HLE16 predicts that AlIn3O6 in No. 146 has a calculated smallest direct gap of 2.832 eV. evGW@r²SCAN predicts that CsRb2YI6 in No. 146 has a calculated smallest direct gap of 6.736 eV. evGW@r²SCAN gives AgIn2AsS2 in No. 119 (at 4 GPa) a calculated smallest direct gap of 0.831 eV. DFT (r2SCAN) gives Ag2ZrTeO6 in No. 146 a calculated smallest direct gap of 1.312 eV. DD-RSH-CAM predicts that Li2SrOsO6 in No. 225 has a calculated smallest direct gap of 2.513 eV. GW (G₀W₀@r²SCAN) predicts that ZnHfN2 in No. 156 (at 20 GPa) has a calculated smallest direct gap of 4.110 eV. hybrid DFT (HSE06) gives MgCd3S4 in No. 215 a calculated smallest direct gap of 2.699 eV. SCAN gives nitrate of potash-III a calculated smallest direct gap of 3.551 eV.